First-principles data

Within r²SCAN+rVV10, Tl3NpSn2Te6 (C2/m) is found to have an EFG tensor eigenvalue Vzz for Sn of -1.49 ×10²¹ V/m² and an EFG asymmetry (Sn) of 0.39.
La3Pt2 (R-3m) was studied in r²SCAN+rVV10, where its atomisation energy per atom including spin-orbit effects equals 5.62 eV/atom.
orthorhombic Ge1 S2 Tl1 (Pnma, #62) was studied in HSE, where its calculated Eg equals 2.1 eV.
Within r²SCAN, orthorhombic Au6 Mg5 (Immm, #71) is found to have an imaginary dielectric function ε2 (interband only) at 0.5 eV of 115, an imaginary dielectric function ε2 (interband only) at 0.75 eV of 55, an imaginary dielectric function ε2 (interband only) at 1 eV of 39, an imaginary dielectric function ε2 (interband only) at 1.25 eV of 28, an imaginary dielectric function ε2 (interband only) at 1.5 eV of 26 and an imaginary dielectric function ε2 (interband only) at 2 eV of 15.
Within r²SCAN shifted to the HSE06 gap + SOC, ScI3 (R-3) is found to have a threshold energy for direct absorption of 1 per micrometer of 2.99 eV, a calculated absorption onset relative to the band gap of 0.30 eV, a threshold energy for direct absorption of 10 per micrometer of 3.09 eV, a direct contribution to the absorption coefficient at 589 nm of 0.00 per μm and a theoretical maximum power conversion efficiency of a 0.5 μm thick solar cell from direct absorption of 4.1 %.
Within r²SCAN, SrCaMgZn (F-43m) is found to have a ħω_p (intraband, unscreened) of 4.78 eV, a lowest-energy plasmon of 9.17 eV, a plasmonic quality factor −ε1/ε2 at 633 nm of 0.45, a solar absorptance αs (opaque) of 33 %, a visible light transmittance of a 10 nm film of 37 % and an absorptive part ε2 of the interband dielectric function averaged from 800 to 2500 nm of 15.
Within r²SCAN+rVV10, orthorhombic Cs2 S2 Se1 Ti1 (Cmcm, #63) is found to have an average Bader charge of Cs of 0.80 e, an average Bader charge of Ti of 1.80 e, an average Bader charge of Se of -1.12 e and an average Bader charge of S of -1.14 e.
orthorhombic Ga3 Rh1 (Cmcm, #63) was studied in r²SCAN, where its imaginary dielectric function ε2 (interband only) at 0.5 eV equals 13, its imaginary dielectric function ε2 (interband only) at 0.75 eV equals 19, its imaginary dielectric function ε2 (interband only) at 1 eV equals 27, its imaginary dielectric function ε2 (interband only) at 1.25 eV equals 25, its imaginary dielectric function ε2 (interband only) at 1.5 eV equals 34 and its imaginary dielectric function ε2 (interband only) at 2 eV equals 21.
monoclinic Cr1 O3 Si1 (C2/c, #15) was studied in HSE, where its calculated minimum direct band gap equals 2.68 eV.
hexagonal Al2 Ni4 Sc1 Zr1 (P-6m2, #187) was studied in r²SCAN, where its modulus of elasticity in shear equals 53.4 GPa, its E equals 143 GPa, its Poisson's ratio ν equals 0.33, its density ρ equals 6.12 g cm⁻³, its bulk modulus equals 142 GPa and its elastic anisotropy index Aᵁ equals 0.02.
Within r²SCAN shifted to the HSE06 gap, CsUPuO6 (Imma) is found to have a n (E ∥ a, λ = 589 nm) of 2.33, a refractive index n along [010] at λ = 589 nm of 2.10 and a refractive index nc at 589 nm of 2.16.
tetragonal Cl6 Cs2 H1 Tl1 (I4mm, #107) was studied in r²SCAN+rVV10, where its electron eff. mass (ab plane) equals 0.65 m_0 and its electron effective mass along [001] equals 0.60 m_0.
Within r²SCAN, rhombohedral Ag1 Ni2 Pd1 Sc4 (R-3m, #166) is found to have an imaginary dielectric function ε2 (interband only) at 3 eV of 9.3 and an imaginary dielectric function ε2 (interband only) at 5 eV of 9.5.
tetragonal Ga1 Ru5 V4 (P4/mmm, #123) was studied in r²SCAN, where its reflectance at a wavelength of 450 nm equals 63 %, its reflectance at a wavelength of 550 nm equals 61 %, its reflectance at a wavelength of 633 nm equals 59 % and its reflectance at a wavelength of 650 nm equals 59 %.
Mn5Fe3 (Cmmm) was studied in r²SCAN, where its elastic constant C11 equals 187 GPa, its elastic constant C12 equals 73.9 GPa, its elastic constant C13 equals 111 GPa, its elastic constant C22 equals 214 GPa, its elastic constant C23 equals 93.8 GPa and its elastic constant C33 equals 133 GPa.
Within r²SCAN, cubic Fe1 Mn1 Sb1 Ti1 (F-43m, #216) (remark: elastically unstable) is found to have a density ρ of 7.62 g cm⁻³.
Within r²SCAN, orthorhombic Al2 Ba1 Ir1 (Cmcm, #63) is found to have a first-neighbor distance r(Ir–Al) of 2.54 Å and a first-neighbor distance r(Ba–Ir) of 3.20 Å.
ThAl2 (P6/mmm) was studied in r²SCAN, where its ħω_p (intraband, unscreened) equals 2.27 eV, its smallest eigenvalue of the unscreened plasma frequency tensor equals 2.03 eV, its lowest-energy plasmon equals 13.90 eV, its plasmonic quality factor −ε1/ε2 at 633 nm equals 0.16, its solar absorptance αs (opaque) equals 39 % and its visible light transmittance of a 10 nm film equals 20 %.
rhombohedral Li8 Pb1 Sn2 (R-3m, #166) was studied in r²SCAN, where its mean atomic volume equals 18 Å^3/atom.
Within r²SCAN+rVV10, monoclinic Np2 Sc1 Te6 Tl3 (C2/m, #12) is found to have an electron effective mass along a direction 2° from [100] of 0.71 m_0, a b-axis electron effective mass of 1.1 m_0 and an electron effective mass at 2° from the normal to the ab plane of 3.2 m_0.
Sr2PI (R-3m) was studied in HSE, where its calculated minimum direct band gap equals 2.38 eV, its calculated energy gap including spin-orbit interaction equals 2.22 eV and its calculated minimum direct band gap with spin-orbit coupling equals 2.37 eV.
Within r²SCAN+rVV10, monoclinic C13H18O3 (P21, #4) is found to have a mean atomic volume of 8 Å^3/atom.
monoclinic Ge2 N6 Sr5 (C2/c, #15) was studied in r²SCAN, where its bulk modulus B equals 82 GPa.
Within r²SCAN + SOC, orthorhombic Cs1 F6 Sn2 Tl1 (Amm2, #38) is found to have a spin splitting of the valence band of 5 meV, a valence-band spin-splitting constant of 0.15 eV Å, a conduction-band spin splitting of 65 meV and a spin-splitting strength α in the conduction band of 0.66 eV Å.
Within r²SCAN, orthorhombic In3 Zr5 (Cmmm, #65) is found to have a DOS at EF of 0.76 per eV per atom.
monoclinic C9H15NO3 (P21, #4) was studied in r²SCAN+rVV10, where its b-axis hole mass mh,b equals 9.5 m_0 and its hole effective mass along a equals 36 m_0.
Na6MnF8 (Fm-3m) was studied in HSE, where its calculated minimum direct band gap equals 4.85 eV.
tetragonal Cl10 In4 Mn3 (I4/mmm, #139) was studied in r²SCAN+U+rVV10, where its E(VB) − E(VB−1) in the spin channel of the valence-band maximum equals 0.00 eV.
Within r²SCAN, cubic Co4 Ir1 Ti1 (F-43m, #216) is found to have an EFG tensor eigenvalue Vzz for Ti of 0.00 ×10²¹ V/m², an EFG tensor eigenvalue Vzz for Co of -4.74 ×10²¹ V/m², an EFG asymmetry (Co) of 0.00, a magnitude of CQ(Co) of 48.1 MHz, a highest zero-field quadrupole resonance frequency of the Co nuclei of 10.3 MHz and an EFG tensor eigenvalue Vzz for Ir of 0.00 ×10²¹ V/m².
tetragonal Pd1 Pt3 Sb4 Sr2 (P-4m2, #115) was studied in r²SCAN, where its calculated energy gap including spin-orbit interaction equals 0.00 eV.
orthorhombic ordered HfGa0.5Al2.5 (Pbam, #55) was studied in r²SCAN, where its imaginary dielectric function ε2 (interband only) at 0.5 eV equals 51, its imaginary dielectric function ε2 (interband only) at 0.75 eV equals 50, its imaginary dielectric function ε2 (interband only) at 1 eV equals 24, its imaginary dielectric function ε2 (interband only) at 1.25 eV equals 17, its imaginary dielectric function ε2 (interband only) at 1.5 eV equals 13 and its imaginary dielectric function ε2 (interband only) at 2 eV equals 11.
orthorhombic Ga7 La1 Pd5 (Imm2, #44) was studied in r²SCAN, where its avg. Bader vol. (La) equals 20.9 Å3, its avg. Bader vol. (Pd) equals 18.1 Å3 and its avg. Bader vol. (Ga) equals 15.2 Å3.